* Sc3Au2Ga4 (C2/m), (010) surface, ending in Sc3Au2Ga4 over Sc3Au2Ga4: r2SCAN WF 4.34 eV
* NbIr(101) (P4/mmm), NbIr-terminated, with NbIr beneath: r2SCAN surface relaxation Δz of the outer Nb atoms (relative to the slab center, outward positive) 0.10 Å, surface relaxation Δz of the outer Ir atoms (relative to the slab center, outward positive) -0.16 Å
* Ba4La3F17 (P1), Ba antisite on the La site, on the 1a site, fractional coordinates 0.34, 0.21, 0.91: HSE06 (remark: further charges may be stable) acceptor level (0/-) above E_v 1.08 eV, acceptor level (0/-) below E_c 7.20 eV
* Hf2Si (dihafnium silicide) (I4/mcm), dilute Ga dopant: r2SCAN (remark: it replaces Si) enthalpy of dissolution per solute atom at saturation -0.03 eV, ΔV 3.1 Å³ per solute atom
* Sr2MgAs2 (Cmc2_1), La dopant on a Sr site, on the 4a site, fractional coordinates 0, 0.04, 0: DD-RSH-CAM (remark: further charges may be stable) donor level (+/0) above E_v 2.00 eV, donor level (+/0) below E_c 0.04 eV
* Cs5BiMo4O16 (C2/c), H at an interstitial site: r2SCAN with HSE06 band edges number of unpaired electrons in the +1 charge state 0.00, number of unpaired electrons in the 0 charge state 1, number of unpaired electrons in the -1 charge state 0.00
* GaAl3N4 (P-43m), N vacancy: DD-RSH-CAM acceptor level (0/-) above E_v 4.99 eV, acceptor level (0/-) below E_c 0.50 eV
* VAuGa(100) (P4/nmm), terminated by half a layer of VAuGa, with VAuGa beneath: r2SCAN surface relaxation Δz of the outer V atoms (relative to the slab center, outward positive) -0.07 Å, surface relaxation Δz of the outer Au atoms (relative to the slab center, outward positive) -0.58 Å, surface relaxation Δz of the outer Ga atoms (relative to the slab center, outward positive) -0.18 Å